Computed values

Compound; Space group; Case; Functional; Remark; Mean electron effective mass [electron masses]; experiment
tetragonal germanium; P4_32_12, No. 96; -; GFN1-xTB (tight binding); -; 0.10; Ge (Fd-3m): electron mass = 0.082 m_e (light electrons (smaller of two masses))
monoclinic Sn2SeTe; Cm, No. 8; uniaxial ε_[100] = +1%, ε⊥ = 0; MS0; doubtful: the gap is so narrow that the bands may be inverted; 0.18; -